amorphous indium gallium zinc oxide with an atomic ratio of In:Ga:Zn = 1:1:4, Zn atom (bonded to 4 O; 3.29 Å from the defect) at interstitial H (charge -1; as a hydroxyl; nearest metals Zn at 2.5 Å, Zn at 2.5 Å, Zn at 2.5 Å, Zn at 2.8 Å and Ga at 3.2 Å) by HSE06 on r²SCAN geometries (remark: such values missed their lab check; a learned potential made the glass; it may ionize in a larger cell; metals trap two of the electrons, and in HSE06 such forms are almost never as stable as charge +1) -> quadrupole coupling C_Q of ⁶⁷Zn 18.8 MHz
a-Ga-Zn-O (cation ratio Ga:Zn = 5:1), O atom (neighbours Ga at 1.83 Å (which has 4 O), Ga at 1.90 Å (4 O), Zn at 1.95 Å (4 O)), sample 7, generated by quenching, no defect introduced, smeared by 1 eV, energy axis anchored to the peak position measured for ZnO by r²SCAN with half a core hole (remark: not checked against measurements; a learned potential made the glass) -> peak cross-section of the O K-edge absorption (the only peak) 1.50 Mb
In2O3 in the amorphous state, In atom (bonded to 6 O; 3.90 Å from the defect) at interstitial H (charge +1; as a hydroxyl; nearest metals In at 2.4 Å, In at 2.7 Å, In at 2.8 Å, In at 2.9 Å and In at 3.7 Å) by DFT-r2SCAN (remark: not checked against measurements; a learned potential made the glass; without the cell's charged background, about 0.2 eV higher per unit of positive charge; with the core hole its sign may differ) -> initial-state In 1s binding-energy shift (relative to its element's mean in the defect-free film) -0.26 eV, initial-state In 1s binding-energy shift (relative to the same atom without the defect) 0.00 eV
monoclinic zirconia, Ti_{Zr}–Hf_{Zr} center, charge -1, spin 1/2, about C1 symmetry, nucleus: O with 1 Hf at 2.12 Å, 1 Ti at 2.18 Å and 2 Zr at 2.23 Å, 2.18 Å from the atom with the most spin by r²SCAN on HSE06 geometries -> quadrupole coupling eQVzz/h of ¹⁷O 0.73 MHz, net spin on the atom (in its Voronoi cell) 0.016 electrons
NH2 on the (0001) surface of ruthenium precovered with 5.9 chlorine atoms per nm², slab area 1.02 × 10⁻¹⁴ cm² per cell by r²SCAN+rVV10//rev-vdW-DF2 (remark: the same calculation in rev-vdW-DF2 missed its lab check on clean surfaces) -> formation energy (against NH3(g) and H2(g)) -0.54 eV, change in adsorption energy from the clean surface (positive if weaker) 0.27 eV
a P vacancy near the interface of Al2O3 on In-terminated InP(001), 1.9 Å into the InP from interface 2, the lower cation-terminated (001) face of InP against Al2O3, at a site bonded to 4 In by DFT-HSE06 (remark: one site in one model; a metastable level; the defect moves or rebonds away from this site; includes a wider rearrangement of the stack; this method missed its lab check; includes rebonding) -> mass-weighted displacement ΔQ between the charge states (+2/+1) 17.8 amu^½ Å
initially bare Si(100), with buckled dimers (p(2×2)), after adding 10.2 Cl per nm², one impact of a neutral 25 eV Kr atom, incident along the normal, aimed at a point 0.1 Å from the highest Si atom, on a line that passes 1.85 Å from Cl 1.0 Å above the top and 0.10 Å from Si at the top, slab at 0 K, depths below the host's highest atom, negative above it by r²SCAN molecular dynamics (remark: one trajectory, not a mean) -> kinetic energy of the projectile (at 1.3 fs) 25.02 eV, kinetic energy of the projectile (at 9.8 fs) 24.91 eV, kinetic energy of the projectile (at 18.5 fs) 24.04 eV, kinetic energy of the projectile (at 27.4 fs) 20.33 eV, kinetic energy of the projectile (at 37.8 fs) 11.11 eV, kinetic energy of the projectile (at 43.2 fs) 5.54 eV
O-deficient orthorhombic Pca2_1 ZrO2 with uncompensated vacancies on 3.12% of the O sites, (001) film at -2% biaxial strain, Zr32O62 cell, lowest unconstrained path found for polarization reversal in 32 formula units by r²SCAN+rVV10 (remark: not checked against measurements; the path passes a structure below both polar states; a path that begins at a vacancy wasn't tried) -> switching barrier 29.5 meV per formula unit
P21/c monoclinic phase of Hf0.5Zr0.5O2 with Ba dopants on 3.12% of cation sites and W co-dopants on 3.12%, zero stress, one Hf15Zr15BaWO64 special quasirandom structure (SQS) by DFT-r2SCAN (remark: not checked against measurements) -> shortest edge of the pseudocubic cell 5.158 Å, middle edge of the pseudocubic cell 5.225 Å, longest edge of the pseudocubic cell 5.310 Å
clean InP(110) surface, N atom (in C6H18N3Sn; bonded to 2 C and Sn, and to In of the surface; one of 2 alike) of reacted Sn(NMe2)4 (split into C6H18N3Sn (on In) and C2H6N (on P)), at a coverage of 0.68/nm² by HSE06 ΔSCF on r²SCAN+rVV10 geometries (remark: not checked against measurements; other products may be lower) -> core-level N 1s binding-energy shift (relative to N bonded to 2 C and Sn in gaseous Sn(NMe2)4) -0.47 eV
α-Al2O3 (surface orientation (1-102), no adsorbates), ordered monolayer of the alcohol C18H38O (R-OH → RO* + H*, R = octadecyl, H* on a surface anion), 4.11 molecules/nm², 1 per cell by optB88-vdW on rev-vdW-DF2 geometries (remark: this kind of calculation missed its lab check; such changes were mostly too negative) -> change in work function on coating (the step in the vacuum level, with no band bending) -0.51 eV
nitrogen on the oxygen site near the interface of a-SiO2 on a-InGaZnO4, 5.5 Å into the amorphous SiO2 from interface 1, at a site bonded to 2 Si, Fermi level at the VBM of amorphous InGaZnO4, against N2 molecules and O2 molecules by HISS (remark: one site in one model; not converged with the cell's size; not checked against measurements) -> formation energy (charge +2) 1.94 eV
a-In-Ga-O (cation ratio In:Ga = 2:1), O atom (bonded to 2 In and 1 Ga; 3.16 Å from the defect) at an O vacancy with one H 4.4 Å away (charge +1; as H on metal; the missing O was bonded to 1 In and 2 Ga; the metals nearest to the vacant site are Ga at 2.1 Å, Ga at 2.5 Å, In at 2.7 Å, In at 3.1 Å and Ga at 3.2 Å) by DFT-r2SCAN (remark: not checked against measurements; a learned potential made the glass; without the cell's charged background, about 0.2 eV higher per unit of positive charge; with the core hole its sign may differ) -> initial-state O 1s binding-energy shift (relative to its element's mean in the defect-free film) -0.08 eV, initial-state O 1s binding-energy shift (relative to the same atom without the defect) -0.05 eV
monoclinic hafnium oxide, Cu_{i}–Sr_{Hf} center, charge 0, spin 1/2, about C1 symmetry, nucleus: Hf with 7 O at 2.04 to 2.29 Å, 3.77 Å from the atom with the most spin by DD-PBE0 on HSE06 geometries (remark: hardly checked against measurements for such a metal; the isotropic part lacks core polarization) -> isotropic ¹⁷⁷Hf hyperfine coupling a 4.45 MHz, axial ¹⁷⁷Hf hyperfine coupling b (A∥ = a + 2b) 0.93 MHz
the gas-phase ligand exchange Cu(dmap)2 + SiH2I2 → Cu(dmap)I + SiH2IOCH(CH2N(CH3)2)(CH3), dmap: 1-dimethylamino-2-propoxide by PW6B95-D3(BJ)//ωB97X-D3(BJ) (remark: not checked against measurements; part of the path wasn't followed, so the barrier may be higher) -> transition-state enthalpy at 298 K (relative to the separated reactants, doublet path) -63.6 kJ/mol
gas-phase insertion reaction of SiF2 with Ta(CH3)3Cl2 giving Ta(SiClF2)(CH3)3Cl by CCSD(T)//ωB97X-D3(BJ) (remark: the same calculation in ωB97M-V missed its lab check on transition metals' reaction enthalpies) -> reaction enthalpy at 298 K -69.8 kJ/mol
the reaction Si3H8* → SiH3SiHSiH3* + H* on Si-terminated CoSi2(111) precovered with 1.3 iPr-amd per nm², 1.49 nm² cell, iPr-amd: N,N'-diisopropylacetamidinate by optB88-vdW//rev-vdW-DF2 (remark: the same calculation in rev-vdW-DF2 missed its lab check on clean surfaces' barriers) -> activation barrier from the adsorbed reactant 0.77 eV, energy of the transition state relative to the gas-phase reactant 0.21 eV
SiCl2F* on CsCl-structured RuSi(110), Ru/Si-terminated, precovered with 12.3 F nm⁻², slab area 0.97 × 10⁻¹⁴ cm² per cell by rev-vdW-DF2 (remark: the surface itself rearranges; the layer rearranges into a lower form than its reference; an adsorbed state may be short-lived; the layer has a lower arrangement that the search missed; may include a further rebuilding of the surface) -> net Bader charge on the adsorbate 0.03 e, work function change on adsorption -0.06 eV, highest harmonic wavenumber of the adsorbate 819 cm-1
LaF3(0001) slab, ligand transfer F* + AlH(CH3)2 → H* + AlF(CH3)2, which hands H to a top La atom (originally bonded to 9 F), periodic surface cell, 1.33 nm² in area by ωB97M-V//r²SCAN+rVV10 (remark: r2SCAN+rVV10 missed its lab check on barriers; a higher saddle may lie on the way; a lower path may exist; other bonds change too; the barrier may be largely the molecule's release from another site; the saddle may be that of another motion) -> activation barrier (from the adsorbed state) 0.92 eV, transition-state energy (relative to the separated reactants) -0.85 eV, reverse barrier (from the adsorbed products) 0.40 eV, overall barrier (largest rise from any state to a later one, desorption included) 2.28 eV
amorphous In-Ga-Zn oxide (In:Ga:Zn = 3:1:1), O atom (of a hydroxyl; neighbours In at 2.12 Å (which has 6 O), In at 2.25 Å (5 O), In at 2.61 Å (6 O); H at 0.978 Å; 0.98 Å from the defect) at an O vacancy holding two H (charge +2; as one H on metal and a hydroxyl; the missing O was bonded to 1 In and 2 Ga; nearest metals Ga at 1.9 Å, Ga at 2.2 Å, In at 2.8 Å, In at 3.4 Å and In at 3.5 Å) by HSE06 on r²SCAN geometries (remark: such values missed their lab check; a learned potential made the glass) -> quadrupole coupling C_Q of ¹⁷O -5.18 MHz, field-gradient asymmetry η 0.37
β-gallium oxide [C2/m, #12], Mg_{Ga}–Ge_{Ga} center, charge +1, spin 1/2, on the Ga site with 4 O at a mean 1.84 Å and the Ga site with 6 O at a mean 2.00 Å, about C1 symmetry, nucleus: Ga with 4 O at 1.82 to 1.91 Å, 3.25 Å from the atom with the most spin by DFT-HSE06 (remark: the isotropic part lacks core polarization) -> principal ⁶⁹Ga hyperfine value (smallest in size) -37.7 MHz, principal ⁶⁹Ga hyperfine value (middle in size) -38.9 MHz, principal ⁶⁹Ga hyperfine value (largest in size) -39.8 MHz
ZnO(0001) (wurtzite, hydroxylated, 5.6 bridging OH/nm²), surface O atom (bonded to H and Zn, and to In of the adsorbate; donating an H bond to O; 0.6 Å above the adsorbate-free surface's top heavy atom) beside the adsorbed product of the step O-InEt2* + H2O → O-InEt(OH)* + C2H6 (earlier: InEt3 binds at O-H and loses Et as C2H6), at a coverage of 0.92/nm² by r²SCAN on r²SCAN+rVV10 geometries (remark: the slab has an unscreened polarization field; the product may have lower forms) -> Bader charge of O (ground state) -1.31 e, Bader charge of O (with the core hole, counting its charge) -0.82 e
ordered Hf0.5Zr0.5O2 [Pc, #7], S_{O} center, polar orthorhombic phase, Hf and Zr in alternate (001) planes, charge 0, at a 3-fold site of O, C1 symmetry, atom: the defect's S, with 2 Hf, 2 Zr and 5 O as neighbours by DFT-r2SCAN -> on-site force constant (stiffest axis, with all other atoms held) 30.6 eV/Å², on-site force constant (middle axis, with all other atoms held) 16.3 eV/Å², on-site force constant (softest axis, with all other atoms held) 6.07 eV/Å²
W adatom on Zn(0001) by r²SCAN+rVV10 (remark: this method missed its lab check on barriers) -> hopping diffusion barrier in the easiest direction 0.867 eV